Calculations on a Cl atom (bonded to C of the surface) of reacted SiCl4 (split into Cl3Si (on O) and CH3Cl (with CH3 from the slab, with no bond to the surface)) on (101) face of alpha-cristobalite (SiO2) bearing 4.9 OCH3 groups per square nanometer (adsorption density 0.61 nm⁻²) with r2SCAN+rVV10 (remark: other products may be lower) yield an interatomic distance of the Cl-C bond (adsorbate to substrate) of 1.79 Å and a height above the topmost non-hydrogen atom of the adsorbate-free surface of 1.0 Å.